Calculated properties

compound & symmetry & system & theory & remark & result \\
\hline
o-HfO$_2$ & Pca2$_1$ & C$_{O}$, charge -1, spin 1/2, on the O site with 4 Hf at a mean 2.18 Å, about C1 symmetry, nucleus: Hf with 6 O at 2.05 to 2.26 Å and 1 C at 2.13 Å, 2.13 Å from the atom with the most spin & DD-PBE0 on HSE06 geometries & the electron may be partly the host's own; the isotropic part lacks core polarization & isotropic component of the ¹⁷⁷Hf hyperfine tensor 7.15 MHz; ¹⁷⁷Hf anisotropic hyperfine parameter b (A∥ = a + 2b) 2.74 MHz \\
the reaction Al(N(CH3)2)(Me-amd)* → Al(N(CH3)2)* + Me-amd* on Al-terminated θ-CuAl2(001) & - & Me-amd: N,N'-dimethylacetamidinate & rev-vdW-DF2 & this method puts whole depositions too far uphill & ΔE$_r$ (each adsorbed species calculated separately) -0.11 eV \\
the gas-phase dissociative ionization e⁻ + iPr-amd → (CH3)2CHNCNCH(CH3)2 + CH3⁺ + 2 e⁻ & - & parent molecule: the neutral radical of the N,N'-diisopropylacetamidinato ligand & B2GP-PLYP-D3(BJ)//ωB97X-D3(BJ) & not checked against measurements & thermodynamic energy threshold E$_{thr}$ at 0 K 10.58 eV \\
fragmentation of adsorbed TiCl$_4$ into adsorbed TiCl$_3$ and one chlorine adatom on the Si-terminated (111) face of C54 TiSi$_2$ precovered with titanium at an areal density of 17.6 atoms/nm² & - & slab area 1.36 × 10⁻¹⁴ cm² per cell & harmonic transition-state theory on r2SCAN+rVV10//rev-vdW-DF2 & the same calculation in rev-vdW-DF2 missed its lab check on clean surfaces' barriers; it may split as it lands; the program warned about an electronic state; may be too fast, as any rise to the separated fragments isn't counted & base-10 logarithm of the forward reaction rate constant in s⁻¹ at 200 °C 10.0; base-10 logarithm of the forward reaction rate constant in s⁻¹ at 300 °C 10.5; base-10 logarithm of the forward reaction rate constant in s⁻¹ at 400 °C 10.9 \\
the reaction TiI4* + H* → TiI3* + HI* on Al-terminated γ-TiAl(110) & - & - & r2SCAN+rVV10//rev-vdW-DF2 & this method puts whole depositions too far uphill; the energy of spin polarization is rev-vdW-DF2's; an adsorbed state has a lower form, perhaps behind a barrier; the slab's lower magnetic state isn't used & ΔE$_r$ (each adsorbed species calculated separately) 0.26 eV \\
clean Cu(111) & - & reaction C4H4N* + H2 → pyrrole + H* at a full inhibitor layer of pyrrole (bound by pyrrole → C4H4N* + ½ H2; 4.0 per nm²), in-plane cell area 1.48 nm², pressure of the gas 10 Pa & transition-state theory on r2SCAN+rVV10 & this method missed its lab check on layers' densities and losses; the loss may only thin the layer & log10 of the net rate per site in s⁻¹ at 150 °C, ignoring competing reactions -6.1; log10 of the net rate per site in s⁻¹ at 250 °C, ignoring competing reactions -4.4; log10 of the net rate per site in s⁻¹ at 350 °C, ignoring competing reactions -3.3; log10 of the net rate per site in s⁻¹ at 450 °C, ignoring competing reactions -2.5 \\
SiF4 adsorbed on bare rutile TiO2(110) & - & coverage 0.87 per nm², reacted: split into SiF3 (on O and Ti) and F (on Ti), 1 Si-F bond opened & ωB97M-V//r2SCAN+rVV10 & not checked against measurements; depends on the slab's thickness; other products may be lower & reactive adsorption energy relative to the gas-phase molecule (negative = exothermic) -1.71 eV \\
hydroxylated α-Al2O3(0001), with 15.3 bridging OH per nm², after adsorbing 2.9 HF per nm² & - & 1.37 nm² cell & r2SCAN+rVV10 & a rebuilt layer, which a real surface needn't reach & mean net atomic charge (Bader) before modification, surface Al that gains 1 added F neighbours 2.60 e; mean QTAIM (Bader) atomic charge of surface Al in the modified surface, 1 added F attached 2.60 e; mean Al–O back-bond length before modification, for back bonds that stay intact, surface Al bonded to 1 of the added F 1.897 Å; mean d(Al–O) of intact back bonds, post-modification, surface Al with 1 added F 1.884 Å \\